DFT results

According to DFT-r2SCAN, an N DB with two Si back bonds near the Si₃N₄/GaN interfaces on the polar faces (2.7 Å into the amorphous Si3N4 from interface 1, the Ga face, (0001), of GaN against Si3N4, total charge +1, reaction: N-H + H on an anion → bare N + H2) (remark: one path at one site in one model; the H2 is bound to the site; the path dips below its start; not checked against measurements) has an energy of the initial state relative to the neutral dangling bond alone, H2 in the gas and a hole at the valence edge of GaN of -2.24 eV.

According to DFT-r2SCAN, an N dangling bond (backed by three Ga) near the interface of Al₂SiO₅ on GaN(0001) (1.1 Å into the GaN from interface 2, the N face, (000-1), of GaN against Al2SiO5, total charge +1, reaction: among the atoms of N-H + H on an anion, a step that breaks N-H, Al-O, O-H, O-Al, Al-O and Al-O and forms N-H, Al-O, O-Al, Al-O, O-Al and O-H) (remark: one path at one site in one model; an end point may not be fully relaxed; the path dips below its start; not checked against measurements) has an energy of the initial state relative to the neutral dangling bond alone, H2 in the gas and a hole at the valence edge of GaN of -2.68 eV.

At the DFT-HSE06 level, a Ga dangling bond (backed by three N) near the interface of SiO2 on the polar faces of GaN (0.7 Å into the GaN from interface 1, the Ga face, (0001), of GaN against SiO2, total charge +1, reaction: Ga-H + H on an anion → bare Ga + H2) (remark: one path at one site in one model; an end point may not be fully relaxed; not checked against measurements) shows an energy of the initial state relative to the neutral dangling bond alone, H2 in the gas and a hole at the valence edge of GaN of -3.54 eV and an energy of the transition state relative to the neutral dangling bond alone, H2 in the gas and a hole at the valence edge of GaN of -3.00 eV.

At the DFT-HSE06 level, an N dangling bond (backed by three Ga) near the interface of HfO₂ on GaN(0001) (1.1 Å into the GaN from interface 2, the N face, (000-1), of GaN against HfO2, total charge +1, reaction: among the atoms of N-H + H on an anion, a step that breaks N-H, Hf-O, O-H and Hf-H and forms N-Hf, N-H, O-Hf, O-H and Hf-O) (remark: one path at one site in one model; may include a change elsewhere in the stack; not checked against measurements) shows an energy of the initial state relative to the neutral dangling bond alone, H2 in the gas and a hole at the valence edge of GaN of -3.91 eV.